DFT results

monoclinic La4SbO4I (C2/m, monoclinic) | r²SCAN | density 6.32 g/cm³ | energy above competing phases 10 meV/atom | cohesive energy 6.21 eV/atom
Ag3Cu4O8 (P-1) | r²SCAN | density 6.38 g/cm³ | energy above competing phases 47 meV/atom | cohesive energy 3.59 eV/atom | states at Fermi level 0.41 per eV per atom
orthorhombic hafnium tin telluride (HfSnTe3) (Pnma, orthorhombic) | r²SCAN | density 6.54 g/cm³ | cohesive energy 3.98 eV/atom
monoclinic SiCO4 (C2, monoclinic) | r2SCAN+rVV10 | density 2.09 g/cm³ | energy above competing phases 30 meV/atom | cohesive energy 6.18 eV/atom
NiScAlS4 (P4122) | r2SCAN+rVV10 | density 3.29 g/cm³ | energy above competing phases 29 meV/atom | cohesive energy 4.95 eV/atom
Li2WTcO6 (R3) | r2SCAN+U | density 6.44 g/cm³ | energy above competing phases 34 meV/atom
BaTi2Se5 (Cm) | r²SCAN | density 5.18 g/cm³ | cohesive energy 4.58 eV/atom
Nb3Te5 (C2/m) | r2SCAN+rVV10 | density 7.33 g/cm³ | cohesive energy 4.65 eV/atom | states at Fermi level 0.30 per eV per atom
tetragonal strontium nickel oxide (Sr4NiO5) (P4/m, tetragonal) | r2SCAN+U | density 5.32 g/cm³ | energy above competing phases 44 meV/atom
LuOsPd (P1) | r²SCAN | density 14.72 g/cm³ | energy above competing phases 87 meV/atom | cohesive energy 6.11 eV/atom | states at Fermi level 0.65 per eV per atom
orthorhombic TaO5N (Pnma, orthorhombic) | r2SCAN+rVV10 | density 4.74 g/cm³ | energy above competing phases 25 meV/atom | cohesive energy 5.56 eV/atom
triclinic thallium indium tantalum sulfide (Tl2InTaS5) (P-1, triclinic) | r²SCAN | density 5.80 g/cm³ | energy above competing phases 42 meV/atom | cohesive energy 4.06 eV/atom
tetragonal manganese titanium oxide (MnTi25O52) (I-4, tetragonal) | r2SCAN+U | density 3.89 g/cm³ | energy above competing phases 5 meV/atom
Li2Nb3O3 (Cm) | r²SCAN | density 6.39 g/cm³ | energy above competing phases 122 meV/atom | cohesive energy 5.74 eV/atom | states at Fermi level 0.26 per eV per atom
rhombohedral aluminum zirconium selenide (AlZr2Se6) (R-3m, rhombohedral) | r2SCAN+rVV10 | density 5.04 g/cm³ | energy above competing phases 119 meV/atom | cohesive energy 4.76 eV/atom | states at Fermi level 0.30 per eV per atom
trigonal MoSbS4 (P3, trigonal) | r2SCAN+rVV10 | density 4.42 g/cm³ | energy above competing phases 70 meV/atom | cohesive energy 4.08 eV/atom | states at Fermi level 0.31 per eV per atom